The (100) facet of Cu3Al (space group Pmmn) (d_slab = 8.5 Å) was studied in DFT (PBE), where its surface energy per unit area equals 1.31 J m⁻².
The (0001) surface of beta-Si3N4 (space group P63/m) (7.3 Å film) was studied in rVV10 (remark: doubtful: it includes the strain energy of another functional's geometry), where its surface energy per unit area equals 2.95 J m⁻². In the lab, Si3N4 (phase not stated) shows a mean surface energy of 1.8 J/m² (clean powder).
The (010) facet of iridarsenite (iridium diarsenide) (d_slab = 9.1 Å) was studied in MACE-MPA-0+D3(BJ) (machine-learned potential), where its surface energy per unit area equals 1.78 J m⁻².
The (100) facet of Sr2LaTaAs4 (space group C2/m) (d_slab = 7.1 Å) was studied in r2SCAN meta-GGA (remark: doubtful: it includes the strain energy of another functional's geometry), where its surface energy per unit area equals 1.26 J m⁻².
The (10-10) facet of MgZnO2 (space group R-3m) (d_slab = 3.5 Å) was studied in DFT (PBE), where its surface energy per unit area equals 1.38 J m⁻².
Within rev-vdW-DF2, the (110) facet of chalcopyrite copper gallium selenide (d_slab = 6.0 Å) (remark: doubtful: it includes the strain energy of another functional's geometry) is found to have a surface energy per unit area of 0.47 J m⁻².
Within MACE-MPA-0 (machine-learned potential), the (001) facet of WMo2 (space group Fmmm) (d_slab = 20.0 Å) is found to have a surface energy per unit area of 2.87 J m⁻².
Within r2SCAN+rVV10, the (11-20) facet of In2SiS (space group R3m) (d_slab = 4.3 Å) (remark: doubtful: it includes the strain energy of another functional's geometry) is found to have a surface energy per unit area of 0.49 J m⁻².
Within DFT-LDA, the (10-10) facet of CoNiTe4 (space group P-3m1) (d_slab = 13.3 Å) (remark: doubtful: it includes the strain energy of another functional's geometry) is found to have a surface energy per unit area of 0.77 J m⁻².
The (111) surface of Ru (space group Fm-3m) (6.6 Å film) was studied in DFT (PBE), where its surface energy per unit area equals 2.26 J m⁻².
The (100) surface of LiFeP (space group P4/nmm) (9.1 Å film) was studied in DFT (PBE) (remark: doubtful: it includes the strain energy of another functional's geometry), where its surface energy per unit area equals 1.64 J m⁻².
Within MACE-MPA-0+D3(BJ) (machine-learned potential), the (10-10) facet of Cu2InAlO4 (space group P-3m1) (d_slab = 5.3 Å) is found to have a surface energy per unit area of 0.88 J m⁻².
Within PBEsol+D3(BJ), the (111) facet of fluorite-type strontium fluoride (d_slab = 16.9 Å) (remark: doubtful: it includes the strain energy of another functional's geometry) is found to have a surface energy per unit area of 0.60 J m⁻². In the lab, it shows a surface energy of 0.42 J/m² (single crystal, (111) face, cleavage).
The (010) facet of hafnium titanate (space group Pc) (d_slab = 14.8 Å) was studied in DFT-LDA (remark: doubtful: it includes the strain energy of another functional's geometry), where its surface energy per unit area equals 1.92 J m⁻².
The (010) surface of Zn2NCl (space group Pna21) (3.6 Å film) was studied in DFT (PBEsol), where its surface energy per unit area equals 0.80 J m⁻².
Within DFT (PBE), the (001) facet of Ag2CuAl2 (space group C2/m) (d_slab = 9.3 Å) is found to have a surface energy per unit area of 0.96 J m⁻².